crystal & space group & system & method & remark & result \\
\hline
CaAg2GaS4 & I-42m & (100) surface, 6.8 Å film & HISS & - & work function 7.09 eV \\
MgZrGa$_{2}$ & P4/mmm & neutral antisite zirconium on the magnesium sublattice, supercell of 32 atoms & r2SCAN & - & density of states within about 0.4 eV of the Fermi level 0.355 states/eV per atom \\
Cd4Hg2SeTe5 & P3m1 & P substituting for Te (site 5 of 5), 1 in 15 & TM & - & calculated gap between filled and empty levels 0.000 eV \\
Y$_{4}$ScAs$_{5}$ & I4/m & - & LDA & - & density of states within about 0.2 eV of the Fermi level 0.123 states/eV per atom \\
ZrIBr$_{2}$ & Cmcm & neutral helium at an interstitial site, supercell of 32 atoms & HSE06+D3(BJ) & doubtful: the cells may differ in a second way, such as a distortion that only some of them made, so their differences needn't come from the stated change & density of states within about 0.4 eV of the Fermi level 0.109 states/eV per atom \\
MgBe$_{2}$Te$_{3}$(010) surface & Cc & 6.3 Å thick film & HISS & - & calculated smallest direct gap 2.983 eV \\
AgZn2GaO4 & I-42m & - & HSE06 & - & calculated band gap 1.63 eV \\
FeCoNi$_{4}$S$_{8}$ & I$\bar{4}$m2 & neutral antisite cobalt on the nickel sublattice, 28 atoms per supercell, pure elements as reference & HSE06 & doubtful: it includes the strain energy of another functional's geometry & defect formation energy -0.28 eV \\
HgZn$_{4}$SeTe$_{4}$ & R3m & antimony substituting for mercury, 1 in every 4 substituted & PBEsol & - & substitution energy 1.51 eV \\
TaPd$_{2}$ & Immm & bismuth substituting for tantalum, 1 in every 9 substituted & BEEF-vdW & - & density of states within about 0.4 eV of the Fermi level 0.671 states/eV per atom \\
CdPbP$_{2}$ & I$\bar{4}$2d & - & PBEsol & - & energy of formation 0.12 eV per atom \\
Ce$_{2}$Pd$_{2}$Pb(100) surface & P4/mbm & 11.7 Å thick film & r2SCAN & - & work function 2.79 eV \\